DFT results

Si0.5Ge0.5(100)-(2×1), with one H on each dimer atom, then modified (H replaced by Cl: 0.8 per nm²), recoil ejection of Cl from the surface, kick along the outward normal to the Cl atom, which has 1 Cl-Si bond to the surface and is outermost, 1.22 nm² cell at 0 K, one trajectory after a recoil of 4.978 eV; r²SCAN molecular dynamics; rise of the Cl (at 10.2 fs): 0.51 Å; rise of the Cl (at 22.52 fs): 1.04 Å; rise of the Cl (at 35.72 fs): 1.51 Å; rise of the Cl (at 53.32 fs): 2.00 Å; rise of the Cl (at 77.52 fs): 2.54 Å
OH-terminated a-SiO₂, reconstructed, with 0.7 Cl/nm² substituted for OH, recoil ejection of Cl from the surface, kick along the outward normal to the Cl atom, which has 1 Cl-Si bond to the surface and lies 0.81 Å below the highest atom, 1.45 nm² cell at 0 K, one trajectory after a recoil of 6.207 eV; r²SCAN molecular dynamics (remark: a learned potential made the glass); rise of the Cl (at 10.3 fs): 0.58 Å; rise of the Cl (at 19.3 fs): 1.01 Å; rise of the Cl (at 32.8 fs): 1.53 Å; rise of the Cl (at 49.3 fs): 2.01 Å; rise of the Cl (at 73.3 fs): 2.51 Å; rise of the Cl (at 104.8 fs): 3.02 Å